With r2SCAN+rVV10, we obtain for an unsupported (001) nanosheet comprising 6 cationic layers of m-ZrO<sub>2</sub> (P21/c) (p(2×1), clean surfaces, 1 substitutional Nb at Zr sites with 1 N at O sites per 54 Å² cell, dopants in the surface cation layer) (remark: this method missed its lab check) a segregation energy relative to the film centre, negative if favourable of -0.724 eV per Nb.